Crystal, Case, Theory, Remark, Thermochemical threshold Eth(0 K) [eV]
the gas-phase ion-pair formation e⁻ + CHClBrI → CClBrI⁺ + H⁻ + e⁻, -, B2GP-PLYP-D3(BJ)//ωB97X-D3(BJ), not checked against measurements, 10.99
the gas-phase ion-pair formation e⁻ + SiH2FBr → SiHFBr⁺ + H⁻ + e⁻, -, ωB97M-V//ωB97X-D3(BJ), not checked against measurements, 11.01
the gas-phase dissociative electron attachment e⁻ + AlCl2(dmp) → AlCl(dmp)⁻ + Cl, dmp: 3-dimethylaminopropyl, PBE0-D3(BJ)//ωB97X-D3(BJ), not checked against measurements, 4.66
reaction MoOClI(g) + e⁻ → MoClI⁻(g) + O(g), -, r²SCAN-D4//ωB97X-D3(BJ), not checked against measurements, 4.16
gas-phase dissociative ionization e⁻ + PPhCl2 → PPhCl⁺ + Cl + 2 e⁻, -, PBE0-D3(BJ)//ωB97X-D3(BJ), not checked against measurements, 10.75
the gas-phase ion-pair formation e⁻ + SnCl3(NCO) → SnCl2(NCO)⁺ + Cl⁻ + e⁻, -, r²SCAN-D4//ωB97X-D3(BJ), not checked against measurements, 8.64
electron-impact cracking of HfCl₃(NCO) gas to HfCl₂(NCO)⁺ + Cl + 2e⁻, -, PBE0-D3(BJ)//ωB97X-D3(BJ), not checked against measurements, 12.76
the gas-phase dissociative electron attachment e⁻ + V(NEtMe)4 → V(NEtMe)3 + NEtMe⁻, -, r²SCAN-D4//ωB97X-D3(BJ), not checked against measurements, 2.43
gas-phase electron-impact dissociative ionization Mg(OAc)₂ + e⁻ → OAc⁺ (rearranged) + Mg(OAc) + 2e⁻, -, r²SCAN-D4//ωB97X-D3(BJ), not checked against measurements, 13.19
SeF₃ + O⁻ channel of DEA to gaseous SeOF₃, -, PBE0-D3(BJ)//ωB97X-D3(BJ), not checked against measurements, 1.29
gas-phase dissociative ionization e⁻ + GeMe3(NEt2) → GeMe3 + NEt2⁺ (rearranged) + 2 e⁻, -, B2GP-PLYP-D3(BJ)//ωB97X-D3(BJ), not checked against measurements, 8.31
gas-phase dissociative ionization e⁻ + AsH2(NMe2) → AsH(NMe2) + H⁺ + 2 e⁻, -, CCSD(T)//ωB97X-D3(BJ), not checked against measurements, 16.47
gas-phase dissociative ionization e⁻ + Mo(EtCp)(CO)(NO) → Mo(EtCp)(CO) + NO⁺ + 2 e⁻, -, ωB97M-V//ωB97X-D3(BJ), not checked against measurements; far from the other functionals, 12.36
the gas-phase dissociative ionization e⁻ + SiHCl → SiCl + H⁺ + 2 e⁻, -, CCSD(T)//ωB97X-D3(BJ), not checked against measurements, 16.70
gas-phase electron-impact dissociative ionization AgO + e⁻ → Ag⁺ + O + 2e⁻, -, PBE0-D3(BJ)//ωB97X-D3(BJ), not checked against measurements, 9.54
gas-phase ion-pair formation e⁻ + HfF(NMe2)2 → Hf(NMe2)2⁺ + F⁻ + e⁻, -, r²SCAN-D4//ωB97X-D3(BJ), not checked against measurements, 9.28
the gas-phase dissociative ionization e⁻ + VO(NH2)2 → V(NH2)2 + O⁺ + 2 e⁻, -, PBE0-D3(BJ)//ωB97X-D3(BJ), not checked against measurements, 20.19
the gas-phase dissociative electron attachment e⁻ + TaCl3(NMe2) → TaCl3 + NMe2⁻, -, r²SCAN-D4//ωB97X-D3(BJ), not checked against measurements; a ground state's spin is unsure, 3.28
"NCO⁻ formation from gaseous Sc(NCO)₃ by electron-induced ion-pair dissociation, leaving Sc(NCO)₂⁺", -, PBE0-D3(BJ)//ωB97X-D3(BJ), not checked against measurements, 8.53
gas-phase ion-pair formation e⁻ + SnMe(NH2)3 → Sn(NH2)3⁺ + CH3⁻ + e⁻, -, PBE0-D3(BJ)//ωB97X-D3(BJ), not checked against measurements; a structure keeps a stray imaginary mode, 9.35
gas-phase ion-pair formation e⁻ + AuMe2 → AuMe⁺ + CH3⁻ + e⁻, -, B2GP-PLYP-D3(BJ)//ωB97X-D3(BJ), not checked against measurements, 10.56
gas-phase dissociative electron attachment e⁻ + Ta(OMe)3 → Ta(OMe)2⁻ + OCH3, -, PBE0-D3(BJ)//ωB97X-D3(BJ), not checked against measurements; a ground state's spin is unsure, 4.28
gas-phase dissociative ionization e⁻ + MoCl2(PMe3) → MoCl2⁺ + PMe3 + 2 e⁻, -, PBE0-D3(BJ)//ωB97X-D3(BJ), not checked against measurements, 10.54
gas-phase dissociative attachment (e + Ir(SiH₃)(CO)₂ → SiH₃⁻ + Ir(CO)₂), -, CCSD(T)//ωB97X-D3(BJ), "not checked against measurements; includes a large, rough spin-orbit shift", 1.54